InGa$_{4}$S$_{7}$ (No. 31) was studied in r2SCAN+rVV10, where its conduction-band effective mass equals 3.60 mₑ.
Within r2SCAN+rVV10, Cs$_{3}$Cu$_{2}$Cl$_{5}$ (No. 62) is found to have a conduction-band effective mass of 0.43 mₑ.
Within r2SCAN+rVV10, Ac$_{2}$SnCl$_{2}$ (No. 164) is found to have a conduction-band effective mass of 0.40 mₑ.
Within r2SCAN meta-GGA, Na$_{3}$Y$_{2}$AcS$_{6}$ (No. 12) is found to have a conduction-band effective mass of 0.62 mₑ.
C$_{12}$H$_{14}$BiBr$_{5}$N$_{2}$ (No. 14) was studied in r2SCAN+rVV10, where its conduction-band effective mass equals 3.40 mₑ.
Lu$_{3}$U$_{2}$O$_{10}$ (No. 12) was studied in r2SCAN+U, where its conduction-band effective mass equals 2.60 mₑ.
Within r2SCAN meta-GGA, Ag2P2O7 (C2/m) is found to have a conduction-band effective mass of 7.40 mₑ.
Within r2SCAN meta-GGA, Ba2Mg(BO3)2 (R-3m) is found to have a conduction-band effective mass of 1.00 mₑ.
Within r2SCAN meta-GGA, CdZnO2 (P3m1) is found to have a conduction-band effective mass of 0.14 mₑ.
TlCuCoCl4 (I-4) was studied in r2SCAN+U+rVV10, where its conduction-band effective mass equals 17.00 mₑ.
Within r2SCAN meta-GGA, LaTbS$_{3}$ (No. 62) is found to have a conduction-band effective mass of 0.47 mₑ.
Within r2SCAN+rVV10, LiBaAs (No. 187) is found to have a conduction-band effective mass of 0.22 mₑ.
Within r2SCAN+rVV10, Cs$_{3}$Tl$_{2}$Cl$_{9}$ (cesium enneachlorodithallate(III)) (No. 167) is found to have a conduction-band effective mass of 0.64 mₑ.
Within r2SCAN+U, LiFeF3 (P21/m) is found to have a conduction-band effective mass of 0.95 mₑ.
Within r2SCAN+rVV10, CsThTe$_{2}$Br (No. 11) is found to have a conduction-band effective mass of 0.86 mₑ.
Within r2SCAN meta-GGA, CdAlBO$_{4}$ (No. 82) is found to have a conduction-band effective mass of 0.46 mₑ.
Within r2SCAN meta-GGA, Sr$_{2}$CrPaS$_{6}$ (No. 14) is found to have a conduction-band effective mass of 8.70 mₑ.
RaMgS2 (Pmmn) was studied in r2SCAN+rVV10, where its conduction-band effective mass equals 0.47 mₑ.
BaScHO$_{2}$ (No. 154) was studied in r2SCAN meta-GGA, where its conduction-band effective mass equals 1.90 mₑ.
Within r2SCAN+rVV10, C$_{16}$H$_{9}$MnO$_{6}$ (No. 2) is found to have a conduction-band effective mass of 4.50 mₑ.
Sr$_{2}$LaSbO$_{6}$ (No. 14) was studied in r2SCAN meta-GGA, where its conduction-band effective mass equals 0.72 mₑ.
Within r2SCAN+rVV10, BNH$_{2}$Br$_{2}$ (No. 36) is found to have a conduction-band effective mass of 0.89 mₑ.
Within r2SCAN+rVV10, RbYSe$_{2}$ (No. 166) is found to have a conduction-band effective mass of 0.54 mₑ.
CeRuS$_{3}$ (No. 62) was studied in r2SCAN meta-GGA, where its conduction-band effective mass equals 27.00 mₑ.
K$_{2}$TcN$_{3}$ (No. 63) was studied in r2SCAN meta-GGA, where its conduction-band effective mass equals 0.50 mₑ.
Within r2SCAN meta-GGA, ordered GeTe$_{0.5}$S$_{0.5}$ (No. 11) is found to have a conduction-band effective mass of 0.34 mₑ.
Within r2SCAN meta-GGA, BiCu2O4 (I41/a) is found to have a conduction-band effective mass of 1.40 mₑ.
Rb5As2Br2 (Cmce) was studied in r2SCAN+rVV10, where its conduction-band effective mass equals 2.00 mₑ.
Within r2SCAN meta-GGA, FeV$_{2}$S$_{4}$ (No. 1) is found to have a conduction-band effective mass of 3.40 mₑ.
β-copper tetraborate was studied in r2SCAN meta-GGA, where its conduction-band effective mass equals 12.00 mₑ.
Rb$_{3}$CeY$_{2}$S$_{6}$ (No. 12) was studied in r2SCAN+rVV10, where its conduction-band effective mass equals 0.71 mₑ.
Within r2SCAN+rVV10, Na$_{2}$YSbTe$_{4}$ (No. 10) is found to have a conduction-band effective mass of 0.24 mₑ.